Within r2SCAN, ScCu4Ga in F-43m is found to have a CIE L* of 87, a CIELAB a* of 1, a CIELAB b* of 7 and a colour coordinate C* (CIELAB) of 7.
Within r2SCAN, Y2FeZnC in P4/mmm is found to have a CIE L* of 77, a CIELAB a* of -2, a CIELAB b* of -1 and a colour coordinate C* (CIELAB) of 3.
Within r2SCAN, Cu3Au-type NaPb3 is found to have a CIE L* of 93, a CIELAB a* of 0.00, a CIELAB b* of 3 and a colour coordinate C* (CIELAB) of 3.
Sr9CaSi6 in I4/m was studied in r2SCAN, where its CIE L* equals 73, its CIELAB a* equals -3, its CIELAB b* equals -2 and its colour coordinate C* (CIELAB) equals 4.
TaNiZn in Pmma was studied in r2SCAN, where its CIE L* equals 79, its CIELAB a* equals 1, its CIELAB b* equals 0.00 and its colour coordinate C* (CIELAB) equals 1.
MgMnGa2 in P4/mmm was studied in r2SCAN, where its CIE L* equals 85, its CIELAB a* equals -1, its CIELAB b* equals 0.00 and its colour coordinate C* (CIELAB) equals 1.
Within r2SCAN, MgIn2 in Immm is found to have a CIE L* of 95, a CIELAB a* of 0.00, a CIELAB b* of 0.00 and a colour coordinate C* (CIELAB) of 1.
Ca2Pt3CuSn4 in P-4m2 was studied in r2SCAN, where its CIE L* equals 81, its CIELAB a* equals -1, its CIELAB b* equals 13 and its colour coordinate C* (CIELAB) equals 13.
Within r2SCAN, K3Y2HfS6 in C2/m is found to have a CIE L* of 45, a CIELAB a* of -4, a CIELAB b* of -5 and a colour coordinate C* (CIELAB) of 7.
Sr3Ga3Si2 in Cmcm was studied in r2SCAN, where its CIE L* equals 72, its CIELAB a* equals 2, its CIELAB b* equals -3 and its colour coordinate C* (CIELAB) equals 4.
Within r2SCAN, Sr2NiPtN in P4/mmm is found to have a CIE L* of 75, a CIELAB a* of -2, a CIELAB b* of -1 and a colour coordinate C* (CIELAB) of 2.
Within r2SCAN, MgTiNb in P4/nmm is found to have a CIE L* of 80, a CIELAB a* of 11, a CIELAB b* of 3 and a colour coordinate C* (CIELAB) of 11.
Within r2SCAN, Ti2TaPb in P4/mmm is found to have a CIE L* of 76, a CIELAB a* of 0.00, a CIELAB b* of -3 and a colour coordinate C* (CIELAB) of 3.
Within r2SCAN, MnCo5 in Cmmm is found to have a CIE L* of 80, a CIELAB a* of -2, a CIELAB b* of -1 and a colour coordinate C* (CIELAB) of 2.
Within r2SCAN, Nb2V2C3 in C2/m is found to have a CIE L* of 77, a CIELAB a* of 3, a CIELAB b* of 3 and a colour coordinate C* (CIELAB) of 4.
Within r2SCAN, HfNiC in P-62m is found to have a CIE L* of 72, a CIELAB a* of -4, a CIELAB b* of 4 and a colour coordinate C* (CIELAB) of 6.